Ba₂GeMg₂Si (space group Pmc2₁, #26); r2SCAN; reflectivity at 589 nm: 47.66 %; real refractive index (589 nm): 4.024; Im(ñ) at 589 nm: 2.348; real refractive index (193 nm): 0.714; Im(ñ) at 193 nm: 1.743
AlCu₃S₄ (space group I4̄2m, #121); BLYP (remark: doubtful: it includes the strain energy of another functional's geometry); ΔH_f: -0.60 eV atom⁻¹
Sc3Au4 (space group I4/mmm); MS-PBEl (remark: doubtful: it includes the strain energy of another functional's geometry); ΔH_f: -0.79 eV atom⁻¹
Al₂LaO₆Y (space group Imm2, #44), +0.8% uniaxial strain along [100]; PBEsol; electron effective mass: 0.78 mₑ
FeNi₄Zn₃ (space group P4/mmm, #123), +1% biaxial strain in the (001) plane; PBEsol; out-of-plane strain normal to (001): -1.527 %
Zr3PdNiCuAl3 (space group P-6), -0.75% biaxial strain in the (11-20) plane; HSEsol+SOC; density of states N(E) averaged over approximately E_F ± 0.2 eV: 0.412 states/eV per atom
Al₃GaP₂Sb₂ (space group Cm, #8), +2% biaxial strain in the (001) plane; DD-r2SCANH; computed energy band gap: 0.95 eV
CoHf₄P (space group P4/mcc, #124), -2.25% uniaxial strain along [001]; PBEsol; computed energy band gap: 0.00 eV